Calculated properties

[DFT-PBEsol] Ga5P2As3 (space group R3m, #160): reciprocal of the direction-averaged inverse hole effective mass = 0.126 m_e
[revPBE] ZrSiC2 (space group P63mc, #186): reciprocal of the direction-averaged inverse hole effective mass = 0.219 m_e
[DFT-PBEsol] Ag2CdSiSe4 (space group I-4, #82): reciprocal of the direction-averaged inverse hole effective mass = 0.804 m_e
[rev-vdW-DF2] lead tin iodide PbSnI4 (space group R-3m, #166): reciprocal of the direction-averaged inverse hole effective mass = 0.848 m_e
[DFT-PBE] hafnium zirconium sulfide Hf2ZrS6 (space group R-3, #148): reciprocal of the direction-averaged inverse hole effective mass = 0.664 m_e
[PBEsol+D3] AlB5N3P3 (space group Amm2, #38): reciprocal of the direction-averaged inverse hole effective mass = 0.180 m_e
[DFT (LDA)] strontium zirconium hafnium oxide Sr2ZrHfO6 (space group P4/mcc, #124) (remark: doubtful): reciprocal of the direction-averaged inverse hole effective mass = 2.442 m_e
[DFT-PBE] calcium copper vanadium oxide CaCuV4O12 (space group P-1, #2), +1.5% equibiaxial strain in (001) (remark: doubtful): reciprocal of the direction-averaged inverse hole effective mass = 3.661 m_e